Calculated properties

crystal & case & theory & remark & reactive adsorption energy from the gas (negative if exothermic) [eV] \\
\hline
PCl$_3$ on Ru(0001) precovered with 0.25 ML O in hcp sites, (2×2) cell & coverage 0.99 per nm², reacted: split into PCl (on O and Ru) and 2 × Cl (on Ru), 2 P-Cl bonds opened & vdW-DF2 & not checked against measurements; other products may be lower & -2.57 \\
AlMe3 adsorbed on hydroxylated α-Al2O3(1-102), with 4.1 terminal OH and 4.1 bridging OH per nm² & coverage 0.82 per nm², reacted: split into AlC2H6 (on Al and O) and CH3 (on Al), 1 Al-C bond opened & r2SCAN+rVV10 & not checked against measurements; counts from the monomer, though the vapour can be largely dimers; other products may be lower & -2.45 \\
Hf(NEt2)4 adsorbed on dried amorphous SiO2, with strained, exposed Si and 1.4 free OH per nm² & coverage 0.34 per nm², reacted: HfC16H41N4 (with H from the surface, on O) & rev-vdW-DF2//r2SCAN+rVV10 & the same calculation in r2SCAN+rVV10 missed its lab check; one small patch, and a learned potential made the glass; the surface is metastable, as it has a lower form; other products may be lower & -2.25 \\
HBr on the unpassivated (111) face of bixbyite-phase In$_2$O$_3$ & coverage 0.56 per nm², reacted: split into Br (on In) and H (on O), 1 Br-H bond opened & rev-vdW-DF2//r2SCAN+rVV10 & not checked against measurements; other products may be lower & -2.66 \\
SOCl2 adsorbed on Si(100)-(2×1), with one Cl on each dimer atom & coverage 0.85 per nm², reacted: split into SCl2 (unbound) and O (on Si), 1 S-O bond opened & HSE06-D3//r2SCAN+rVV10 & not checked against measurements; other products may be lower & -2.66 \\
AlMe3 adsorbed on bare IrO2(110) & coverage 0.83 per nm², reacted: split into AlCH3 (on Ir and O), CH3 (on O) and CH3 (on Ir), 2 Al-C bonds opened & vdW-DF2 & the same calculation in r2SCAN+rVV10 missed its lab check; the thin slab distorts; counts from the monomer, though the vapour can be largely dimers; other products may be lower & -4.67 \\
BH$_3$ adsorbed at the hydroxylated (001) surface of anatase TiO$_2$, with a terminal OH density of 4.7 nm⁻² & coverage 0.78 per nm², reacted: split into BH (on O) and H2 (unbound), 2 B-H bonds opened and 1 H-H bond formed & r2SCAN+rVV10 & not checked against measurements; electrons probably enter the slab's conduction band, so it's sensitive to the cell and method; the real surface's reconstruction is left out; counts from the monomer, though the vapour can be largely dimers; other products may be lower & -1.32 \\
AlMe3 adsorbed on fluorinated wurtzite ZnO(0001), with 5.6 bridging F per nm² & coverage 0.92 per nm², reacted: split into AlC2H6 (on F and Zn) and CH3 (on Zn), 1 Al-C bond opened & ωB97M-V//r2SCAN+rVV10 & not checked against measurements; the slab has an unscreened polarization field; counts from the monomer, though the vapour can be largely dimers; other products may be lower & -2.97 \\
hexafluoroacetylacetone (enol) adsorbed on bare monoclinic HfO2(-111) & coverage 0.76 per nm², reacted: split into C5HO2F6 (on Hf) and H (on O), 1 O-H bond opened & HSE06-D3//r2SCAN+rVV10 & not checked against measurements; other products may be lower & -2.80 \\
HF* on bixbyite Y$_2$O$_3$(111) fluorinated to 9.3 F per nm² & coverage 0.52 per nm², reacted: split into F (on Y) and H (on O), 1 F-H bond opened & HSE06-D3//r2SCAN+rVV10 & not checked against measurements; one of several forms of this termination; other products may be lower & -1.53 \\
SiCl$_4$ on bare C54-phase TiSi$_2$(001) & coverage 0.64 per nm², reacted: split into SiCl3 (on Si and Ti) and Cl (on Ti), 1 Si-Cl bond opened & rev-vdW-DF2 & not checked against measurements; the thin slab distorts; the surface is metastable, as it has a lower form; other products may be lower & -2.85 \\
SiH$_3$Cl adsorbed on the bare (111) facet of Ir & coverage 0.98 per nm², reacted: split into SiCl (on Ir) and 3 × H (on Ir), 3 Si-H bonds opened & vdW-DF2 & the same calculation in r2SCAN+rVV10 missed its lab check & -1.88 \\